Simulation summary

low-density amorphous structure of InGaZnO4 at 5.53 grams per cubic centimetre, O atom (bonded to 2 Ga and 1 Zn at 1.85 to 1.93 Å), quenched structure 2, no defects / r2SCAN meta-GGA (remark: such values missed their lab check; a learned potential made the glass) / ¹⁷O quadrupolar coupling constant C_Q 5.05 MHz / asymmetry η_Q of the quadrupole coupling tensor 0.33
a-InGaZnO (In:Ga:Zn = 2:1:1), O atom (bonded to 1 Ga and 2 Zn; to 1 In, 1 Ga and 2 Zn without the defect; 3.62 Å from the defect) at an O vacancy (charge +2; the missing O was bonded to 2 In and 1 Ga; nearest metals In at 2.2 Å, Ga at 2.7 Å, Zn at 2.7 Å, In at 2.7 Å and Zn at 3.0 Å) / LAK on r2SCAN geometries (remark: such values missed their lab check; a learned potential made the glass) / ¹⁷O quadrupolar coupling constant C_Q -3.62 MHz
a-InGaZnO (In:Ga:Zn = 1:3:2), O atom (bonded to 2 In and 1 Ga; 2.77 Å from the defect) at an O vacancy holding two H (charge +2; as one H on metal and a hydroxyl; the missing O was bonded to 2 In, 1 Ga and 1 Zn; nearest metals Ga at 1.7 Å, In at 2.2 Å, Zn at 2.6 Å, In at 2.7 Å and Ga at 3.7 Å) / r2SCAN meta-GGA (remark: such values missed their lab check; a learned potential made the glass) / ¹⁷O quadrupolar coupling constant C_Q 3.41 MHz / asymmetry η_Q of the quadrupole coupling tensor 0.79
a-InGaZnO (In:Ga:Zn = 1:1:2), O atom (bonded to 2 In and 2 Zn; 3.00 Å from the defect) at an O vacancy holding two H (charge +2; as one H on metal and a hydroxyl; the missing O was bonded to 1 In, 1 Ga and 2 Zn; nearest metals In at 2.0 Å, Zn at 2.2 Å, Zn at 2.4 Å, Ga at 2.6 Å and Zn at 3.5 Å) / LAK on r2SCAN geometries (remark: such values missed their lab check; a learned potential made the glass; includes a lasting rearrangement of the glass) / ¹⁷O quadrupolar coupling constant C_Q 1.11 MHz